Computed values

MnCd3O4 (Pm-3m, no. 221), under uniaxial strain of -3% in the [001] direction | PBEsol | volumetric mass density: 7.615 g cm⁻³ | average nearest-neighbour interatomic distance: 2.252 Å | minimum first-shell distance around Cd: 2.252 Å | maximum first-shell Cd–neighbour separation r_max: 2.350 Å | average strain perpendicular to the loading direction: 1.191 %
BiCuSe2 (R-3m, no. 166) | r²SCAN | volumetric mass density: 7.970 g cm⁻³ | average nearest-neighbour interatomic distance: 2.762 Å | lattice parameter a: 4.034 Å | lattice parameter c: 19.09 Å | mean Cu-site bond distance (CN = 6): 2.697 Å
Cu3Pd3CoMn (Pmm2, no. 25) | PBE | volumetric mass density: 9.538 g cm⁻³ | average nearest-neighbour interatomic distance: 2.623 Å | lattice parameter a: 3.643 Å | lattice parameter b: 3.843 Å | lattice parameter c: 7.756 Å | mean Cu-site bond distance (CN = 12): 2.672 Å
WSTe (P-6m2, no. 187) | rev-vdW-DF2 | volumetric mass density: 8.889 g cm⁻³ | average nearest-neighbour interatomic distance: 2.584 Å | lattice parameter a: 3.339 Å | lattice parameter c: 13.29 Å | mean W-site bond distance (CN = 6): 2.584 Å